Calculated properties

At the r²SCAN level, hexagonal NaAl26B54 (P6/mmm) shows a mass density of 3.16 g/cm3, a formation energy ΔEcp relative to the most competing phases of 35 meV atom⁻¹, an atomisation energy per atom of 5.34 eV atom⁻¹ and a N(EF) of 0.11 per eV per atom.
At the r²SCAN level, monoclinic HfSi2O6 (C2/c) shows a bulk modulus K of 106 GPa.
According to r²SCAN, rhombohedral Ga9Al7O24 (R3) has a modulus of elasticity in shear of 124 GPa and an elastic modulus of 317 GPa.
At the r2SCAN+rVV10 level, hexagonal magnesium (Mg) (P-6m2) shows a magnetic moment of 0.0 μB/atom.
At the HSE06 level, trigonal HgSi2O4 (P-3m1) shows a magnetic moment of 0.0 μB/atom.
At the the study of adsorption in HSE06 (starting from r2SCAN's structures) level, NiAs-type IrSb(10-10) shows an E_ads(H) from HSE06 of -0.53 eV, a HSE06 adsorption energy of CO of -1.39 eV and a HSE06-calculated ΔE_H* − ΔE_CO* of 0.86 eV.
At the r²SCAN level, hexagonal HfAl4C4 (P63mc) shows a modulus of elasticity in shear of 142 GPa and an elastic modulus of 340 GPa.
According to r²SCAN, Sc2HfN3 (P-3m1) has a modulus of elasticity in shear of 177 GPa and an elastic modulus of 424 GPa.
At the r2SCAN+rVV10 level, cubic K4SnSe4(110) (P-43n) shows a surface formation energy of 0.5 J m⁻².
At the r²SCAN level, Mo3Se3I (R-3) shows a mass density of 6.63 g/cm3, a formation energy ΔEcp relative to the most competing phases of -5 meV atom⁻¹, an atomisation energy per atom of 4.26 eV atom⁻¹ and a N(EF) of 0.41 per eV per atom.
At the the filling of voids (a learned potential's choice of filling) level, monoclinic NiTi(PO4)2 (C2/m) (element: Li) shows an inserted Li per f.u. of 1.
According to r²SCAN, orthorhombic RbNi12CuZn9Sb2 (Pmm2) (remark: the magnetic order is undecided) has a largest local moment of 0.58 Bohr magnetons, a saturation magnetization of 0.03 T, an absolute spin polarisation at the Fermi level of 27 % and an energy gain of the FM state over the most stable alternative spin configuration of 0.0 meV per magnetic atom.
At the derived from HSE06, and from the study of doping limits (r2SCAN, against HSE06's band edges) level, triclinic Li3CuGa2Al2Ge8N16 (P1) shows a width of the Fermi-level window between the doping limits of 0.96 eV.
According to r2SCAN+U, cubic CaFe3Ti4O12 (Im-3) has a bulk modulus K of 217 GPa.
According to r2SCAN+rVV10, trigonal KIr3B2 (P-3c1) has a volume per atom of 22 Å3/atom.
At the r²SCAN level, triclinic ZnScGaTiO6 (P-1) shows a volume per atom of 11 Å3/atom.
According to r2SCAN+U, monoclinic Ag11V12O36 (C2) has a mass density of 4.60 g/cm3, a formation energy ΔEcp relative to the most competing phases of 15 meV atom⁻¹ and a N(EF) of 0.14 per eV per atom.
At the r²SCAN level, Pd3Se (Cmcm) shows an E_f of -0.2 eV atom⁻¹.
At the r²SCAN level, monoclinic RbSbO2 (C2/c) shows an energy gain upon hole self-trapping of 0.38 eV and a separation between the STH level and the top of the valence band of 1.08 eV.
At the r2SCANh level, monoclinic Na4CuCl5 (C2/m) shows a magnetic moment of 0.0 μB/atom.
According to r²SCAN, hexagonal tricopper antimonide (Cu3Sb) (P63/mmc) has a modulus of elasticity in shear of 17 GPa and an elastic modulus of 50 GPa.
At the r2SCAN (on a learned potential's structures, which DFT didn't relax again where its forces were small, with any size correction from that potential's own relaxations) level, triclinic Ca8In2O11 (P-1) (ion: Cu, by: interstitial, directions: 1) shows a diffusion barrier of interstitial copper along the most favourable path of 3.15 eV.
At the r²SCAN level, tetragonal Zn3SeS2 (I-4m2) (anion: S) shows a reaction energy for hydrolysis to H2S of 0.39 eV per H₂O.
According to r2SCAN+rVV10, monoclinic GdIn7Se19S (P21) has a modulus of elasticity in shear of 7 GPa and an elastic modulus of 19 GPa.